First-principles data

With r2SCAN on HSE06 geometries, we obtain for the niobium–lutetium complex (Nb_Hf–Lu_Hf) in baddeleyite-type HfO2 (charge -1, spin 1/2, about C1 symmetry, nucleus: Nb with 7 O at 2.00 to 2.27 Å, part of the defect and with the most spin) an atomic spin population (Voronoi partitioning) of 0.742 electrons.
Calculations on the titanium–gallium complex (Ti_Si–Ga_Si) in 4H-CSi (4H polytype, charge 0, spin 1/2, on the hexagonal site of Si and the quasi-cubic site of Si, about Cs symmetry, nucleus: C with 4 Si at 1.89 to 1.90 Å, 3.0 Å from the atom with the most spin, mean of 2 alike) with r2SCAN on HSE06 geometries (remark: probably depends on the cell's size) yield an atomic spin population (Voronoi partitioning) of 0.068 electrons.